Calculated properties

Compound  Symmetry  Method  Mean atomic volume [Å^3/atom]
Sc4InN5 (scandium indium nitride)  Immm  SevenNet-0 (machine-learned potential)  11.8